Calculated properties

Q: What does r2SCAN give for Pt$_8$In$_2$P (P4/mmm, no. 123)?
A: The Pt 5d contribution to N(E$_F$) in states per eV per Pt atom is 0.52, the In 5s contribution to N(E$_F$) in states per eV per In atom is 0.10, the In 5p contribution to N(E$_F$) in states per eV per In atom is 0.069 and the P 3p contribution to N(E$_F$) in states per eV per P atom is 0.13.